rhombohedral InGa2P3 (R3), under an applied pressure of 3 GPa by GGA-PBE -> hole effective mass m_h* harmonically averaged over directions 0.232 m₀
trigonal Sc2Ge2S5 (P-3m1) by optB88-vdW -> hole effective mass m_h* harmonically averaged over directions 0.494 m₀
monoclinic YInAl2N4 (Cm), in the unit cell of YInGa2N4 by vdW-DF2 (remark: doubtful) -> hole effective mass m_h* harmonically averaged over directions 0.564 m₀
monoclinic ordered Sn0.25Ge0.75Te (Cm) by r²SCAN -> hole effective mass m_h* harmonically averaged over directions 0.174 m₀